formula  space group  system  method  remark  surface energy γ [J/m^2]  experimental value
GaInN₂(112̄0) surface  P3m1, trigonal  thickness t = 10.1 Å  PBE+D3(BJ)  doubtful: it includes the strain energy of another functional's geometry  1.64  -
GeSiW(010) surface  Cmmm, orthorhombic  thickness t = 16.2 Å  PBE  -  1.74  -
elemental ruthenium(311) surface  Fm3̄m, cubic  thickness t = 6.9 Å  PET-MAD-S 1.6 (machine-learned potential)  -  3.03  -
CuPt-ordered GaInSb₂(112̄0) surface  -  thickness t = 11.2 Å  PBEsol  -  0.46  -
gold(111) surface  Fm3̄m, cubic  thickness t = 11.8 Å  WC  doubtful: it includes the strain energy of another functional's geometry  0.93  Au (fcc, Fm-3m): mean surface energy = 1.4 J/m² (solid surface tension)
w-boron nitride(101̄0) surface  -  thickness t = 11.0 Å  PW91  doubtful: it includes the strain energy of another functional's geometry  2.28  -
IrNiSi2  Pmc21  (010) surface, 6.0 Å film  PBE  -  2.63  -
AlGaIn₃P₅(112̄0) surface  R3m, rhombohedral  thickness t = 4.0 Å  r²SCAN  -  0.61  -
GaSnTe₂(110) surface  P4/mmm, tetragonal  thickness t = 12.2 Å  PET-MAD-S 1.6 (machine-learned potential)  -  0.19  -
beta-Ga2O3  C2/m  (110) surface, 9.0 Å film  PBE  doubtful: the cells may differ in a second way, such as a distortion that only some of them made, so their differences needn't come from the stated change  1.28  -
PtSiTi(010) surface  Pnma, orthorhombic  thickness t = 3.8 Å  PW91  doubtful: it includes the strain energy of another functional's geometry  2.02  -
AsCo₂S₂Sb(001) surface  P2₁, monoclinic  thickness t = 5.7 Å  PET-OMat-S (machine-learned potential)  -  0.67  -